r²SCAN+rVV10 gives a surface Si atom (bonded to 3 Co and 2 Si, and to O of the adsorbate; level with the adsorbate-free surface's top heavy atom) beside reacted HCOOH (split into OH (on Si) and CHO (on Co and Si)) on bare CoSi2(111), ending in a Si-Co-Si trilayer (coverage 0.91 per nm²) (remark: other products may be lower) a length of the shortest silicon–cobalt bond of 2.27 Å, a longest Si-Co bond distance of 2.31 Å, a shortest Si–Si bond length of 2.56 Å, a max. Si-Si bond distance of 2.61 Å and a Si(surface)-O(adsorbate) bond distance of 1.66 Å.